| formula | case | functional | remark | quadrupole coupling C_Q of ¹⁷O [MHz] | field-gradient asymmetry η |
|---|---|---|---|---|---|
| low-density a-InGaZnO4 (ρ = 5.24 g/cm³) | O atom (bonded to 3 In; 3.31 Å from the defect) at interstitial H (charge -1; as a hydroxyl; nearest metals Ga at 2.5 Å, In at 2.6 Å, In at 2.9 Å, Ga at 2.9 Å and In at 3.0 Å) | r2SCAN | such values missed their lab check; a learned potential made the glass; metals trap two of the electrons, and in HSE06 such forms are almost never as stable as charge +1; includes a lasting rearrangement of the glass | 5.89 | 0.46 |